Calculated properties

crystal & symmetry & case & theory & remark & result & expt. \\
\hline
AgH4C2N3Se2 & P21/c & - & SevenNet-0+D3(BJ) (machine-learned potential) & without LO-TO splitting & highest phonon wavenumber at q = 0 (without LO–TO splitting) 3433 cm^-1 & - \\
GeO2Sr2Te2 & C2/m & at 6 GPa & B3PW91 & - & computed bandgap 1.84 eV & - \\
CHf4PSi2 & P-3m1 & - & HSE06 & - & mean atomic volume 16.8 Å3/atom & - \\
GaPt9Sc2 & P4/mmm & - & MACE-MPA-0 (machine-learned potential) & without LO-TO splitting & highest phonon wavenumber at q = 0 (without LO–TO splitting) 243 cm^-1 & - \\
ScAlSi2 & P-3m1 & - & MACE-MPA-0 (machine-learned potential) & - & K0 85 GPa & - \\
CoPt3Al12 & P4/mmm & - & PET-OMat-S (machine-learned potential) & - & elastic stiffness constant C44 23.70 GPa; Hill-averaged Poisson ratio 0.379; speed of sound (longitudinal, polycrystalline) 5.200 km/s; polycrystalline transverse sound velocity 2.293 km/s; ΘD (elastic) 314.4 K & - \\
magnesium oxide (MgO) & - & - & r2SCAN & - & K0 171 GPa & bulk modulus = 163 GPa (periclase, adiabatic) \\
C18H14O2Se2 & P-1 & +0.75% biaxial strain in the (010) plane & r²SCAN+rVV10+SOC & doubtful & CBM effective mass 1.21 m0 & - \\